* Cu2PdHf2 (100) surface [P4/mbm], film 6.8 angstroms in thickness: DFT (r2SCAN) surface energy 2.0 J/m2
* Nb3C2 (0001) surface [R-3c], film 7.5 angstroms in thickness: hybrid DFT (HSE06) density of states within about 0.2 eV of the Fermi level 0.556 states/eV per atom
* 4Hc-tantalum diselenide: DFT (r2SCAN) density of states within about 0.4 eV of the Fermi level 0.637 states/eV per atom
* Nb4Pd3PtGe4 [Pm]: DFT (r2SCAN) bulk modulus 193 GPa
* Pd2Mg (001) surface [Pnma], film 8.1 angstroms in thickness: DFT (r2SCAN) density of states within about 0.2 eV of the Fermi level 0.468 states/eV per atom
* Pt3Ag7, (110) film, about 9 Å thick ({111} on the underlying cubic axes): DFT (r2SCAN) work function 4.8 eV
* Mg2Cd2S3Te [R3m], As substituting for Te, 1 in 4: hybrid DFT (HSE06) calculated gap between filled and empty levels 0.000 eV
* ScCo2Al [Pm-3m]: DFT (PBEsol) density of states within about 0.4 eV of the Fermi level 0.477 states/eV per atom, shear modulus (Hill average) 84.60 GPa, Young's modulus (Hill average) 215.3 GPa, elastic constant C11 255.1 GPa, elastic constant C12 109.1 GPa, elastic constant C44 93.38 GPa
* ScY3O6 [R-3]: DFT (r2SCAN) lattice constant a 9.444 Å, lattice constant c 10.96 Å
* Ni2PdCo3 (11-20) surface [P-6m2], film 3.8 angstroms in thickness: vdW-DF2 (remark: doubtful: it includes the strain energy of another functional's geometry) surface energy 1.5 J/m2
* SrO6Cl2 [Fdd2], S-on-Cl substitution, site fraction 1/8: hybrid DFT (HSE06) (remark: doubtful) calculated widest gap near the Fermi level 3.175 eV
* Sc2PBi [R-3m]: DFT (PBEsol) volume 22 Å³/atom
* RhMnP (001) surface [Pnma], film 14.0 angstroms in thickness: DFT (r2SCAN) density of states within about 0.2 eV of the Fermi level 0.397 states/eV per atom, spin polarisation near the Fermi level -13.60 %, largest spin moment on one atom 4.021 μB
* Cd6HgTe7 [P1], neutral Cd vacancy (site 4 of 6), 28-atom cell: DFT (PBEsol) calculated widest gap near the Fermi level 0.519 eV, calculated gap between filled and empty levels 0.000 eV
* Zr2Ge, (100)-cut slab, ≈10 Å thick, Zr → Ti substitution at the outermost Zr sites: HISS net magnetic moment 0.4 μB/atom
* SnNi8As2 (100) surface [P-1], film 8.2 angstroms in thickness: DFT (LDA) density of states within about 0.2 eV of the Fermi level 0.830 states/eV per atom
* SrAgVTe3 [P21/m]: r²SCAN+rVV10 net magnetic moment 0.3 μB/atom
* La6CSb2 [Fm-3m]: r²SCAN+D3(BJ) volume 29 Å³/atom
* SnRu2Mg2 (100) surface [P4/mbm], film 9.9 angstroms in thickness: SG4 density of states within about 0.2 eV of the Fermi level 0.958 states/eV per atom
* NiAs-type magnesium telluride: DFT (PBEsol) calculated widest gap near the Fermi level 0.822 eV, calculated gap between filled and empty levels 0.822 eV; vs measured: MgTe (phase not stated): band gap = 3.6 eV
* Mg3Bi2 (magnesium bismuthide) [R-3c], (0001) face, film 11.5 angstroms in thickness: DFT (r2SCAN) calculated band gap 0.9 eV; vs measured: Mg3Bi2 (amorphous): optical gap = 0.42 eV (film, annealed at 200 K, 40.4 at.% Bi, optical absorption)
* 1T-HfTe2 [P-3m1], sheet, 1 layer: r²SCAN+D3(BJ) mean distance to the nearest neighbour 2.883 Å, height between the outermost atoms 3.482 Å, lattice constant a 3.980 Å
* LaNa2KI6 [R3]: DFT (PBEsol) elastic constant C44 4.70 GPa, Poisson's ratio (Hill average) 0.363, longitudinal speed of sound in a polycrystal 2.106 km/s, transverse speed of sound in a polycrystal 0.978 km/s, elastic Debye temperature 94.22 K
* CuBe3Se2Te2 [C2]: DFT (PBEsol) formation energy -0.4 eV/atom
* Hf3S2SeTe3, neutral vacancy on the S sublattice in a sheet, 36-atom simulation cell: HSE12 (remark: doubtful: the k-mesh, or the interpolation on it, may be too coarse) ionization energy 4.6 eV
* AlCoTi [Cmcm], neutral Ti-on-Al antisite, 36-atom simulation cell: BEEF-vdW density of states within about 0.4 eV of the Fermi level 0.869 states/eV per atom
* Sn4AuNi (101) surface [P4/mmm], film 7.4 angstroms in thickness: PBEsol+DMFT largest lasting moment of a d shell in the paramagnet 0.052 μB, largest instantaneous moment of a d shell 0.964 μB, mass enhancement of the quasiparticles 1.077
* InKSbH (11-20) surface [R3m], film 11.3 angstroms in thickness: MS-PBEl calculated band gap 1.4 eV
* Mg3CdZn3O7 [Cm], neutral Zn vacancy (site 2 of 3), 28-atom cell: HSEsol calculated widest gap near the Fermi level 1.055 eV, calculated gap between filled and empty levels 0.427 eV, net spin moment of the cell 2 μB, largest spin moment on one atom 0.577 μB
* Al2Fe3Si [P6_3/mmc], neutral vacancy on the Fe sublattice, 36-atom supercell, referenced to the pure elements: DFT (r2SCAN) (remark: doubtful) formation energy 1.6 eV
* SrRh2Sn2 [P4/nmm]: DFT (PBEsol) volume 22 Å³/atom
* LiO2 [Pa-3], (001) surface, 9.6 Å film: hybrid DFT (HSE06) calculated smallest direct gap 1.846 eV